Computed values

When the reaction O-H* + (O)2AlMe* → (O)3Al* + CH4 (later ligand exchange; following O-H* + AlMe3 → O-AlMe2* + CH4 and then O-H* + O-AlMe2* → (O)2AlMe* + CH4; the grafted Al is bonded to two O and one OH of the surface) on amorphous SiO2 with 4.1 OH per nm² (1.45 nm² cell) is calculated with rev-vdW-DF2//r²SCAN+rVV10 (remark: r2SCAN+rVV10 missed its lab check on barriers; one patch of a glass that a learned potential made), the activation barrier is 0.98 eV.